First-principles data

Crystal  Symmetry  Method  Remark  Largest atomic spin magnetic moment [μ_B]
MnBi2GeS6  R3, #146  AM05  not the ground state; doubtful: the moment doesn't fit the electron count, so bands are partly filled on this k-mesh  3.008